First-principles data

Formula	Symmetry	Method	Result
monoclinic KBaNbSe4	P2_1/m, no. 11	r2SCAN + spin-orbit coupling	r2SCAN gap with the coupling 1.96 eV
monoclinic GaTa(PO4)2(SO4)	Cc, no. 9	DFT (r2SCAN)	computed least direct gap 4.01 eV; computed band gap with spin-orbit coupling 3.95 eV
monoclinic La4Sb2N2Se	C2/m, no. 12	r2SCAN+rVV10	computed band gap 0.0 eV
triclinic ordered Rb0.5K0.5FeBr4	P-1, no. 2	r2SCAN+U+rVV10	formation energy -1.1 eV/atom
graftonite-type Mn3(PO4)2	-	r2SCAN+U	elastic constant (C11) 120 GPa; elastic constant (C12) 63.2 GPa; elastic constant (C13) 52.9 GPa; elastic constant (C22) 114 GPa; elastic constant (C23) 64.6 GPa; elastic constant (C33) 161 GPa
monoclinic Ta3WSe8	Cm, no. 8	r2SCAN+rVV10	formation energy -0.9 eV/atom
tetragonal Ag2BeCl4	I-42m, no. 121	r2SCAN+rVV10	electrons per atom (filled shells, Ag 4d) 9.9; band centre from the valence band top (filled shells, Ag 4d) -1.74 eV; electrons per atom (filled shells, Cl 3p) 5.5; band centre from the valence band top (filled shells, Cl 3p) -2.74 eV
La3Ge7	Cmmm	DFT (r2SCAN)	density 6.50 g/cm³
tetragonal TlReO2F4	P-42_1m, no. 113	r2SCAN+rVV10	hole mass (in the ab plane) 2.8 m_e; hole mass (along c) 43 m_e
FeNb2VSe10	Pm	r2SCAN+rVV10	mean Bader basin volume (Fe) 10.9 Å³; mean Bader basin volume (Nb) 12.7 Å³; mean Bader basin volume (V) 10.1 Å³; mean Bader basin volume (Se) 25.7 Å³
hexagonal Cs3Mo2O6F3	P6_3/mmc, no. 194	DFT (r2SCAN)	electron mass (in the ab plane) 38 m_e; electron mass (along c) 18 m_e
InRh4Te8	F-43m	r2SCAN+rVV10	states at the Fermi level per eV per atom of its element (In 5s) 0.003; states at the Fermi level per eV per atom of its element (In 5p) 0.12; states at the Fermi level per eV per atom of its element (Rh 4d) 0.33; states at the Fermi level per eV per atom of its element (Te 5s) 0.012; states at the Fermi level per eV per atom of its element (Te 5p) 0.61